When gaseous CoCp(C2Me2)(CO)⁻ (doublet, rearranged, anion of: (2-butyne)(carbonyl)(cyclopentadienyl)cobalt) is calculated with ωB97X-D3(BJ), the Hirshfeld charge on Co is 0.07 e and the net Hirshfeld spin population at the Co site is 0.99. We ran HSE06 ΔSCF on a Si atom (bonded to 3 O at 1.60 to 1.68 Å and 1 Si at 2.34 Å; 3.3 Å from the defect's centre; 1.2 Å into the amorphous SiO2 from the interface) at an O vacancy with added Cl (charge -1; 0.1 Å into the amorphous SiO2 from the interface) in a stack of amorphous SiO2 with an orthorhombic Hf0.5Zr0.5O2(100) overlayer (remark: atoms' shifts narrowly missed their lab check; one small model of the interface; the alloy is an ordered stand-in; includes a wider rearrangement of the stack; atoms move off their sites; the frozen core made Si's shifts 12% too large in test molecules) and found that its XPS binding-energy shift of Si 2p from the same atom's defect-free value is -1.03 eV.